Computed values

With LDA, we obtain for Li6SbAs (R-3m) a calculated largest spacing between adjacent energy levels near the Fermi level of 0.868 eV and a calculated energy gap between occupied and unoccupied states of 0.868 eV.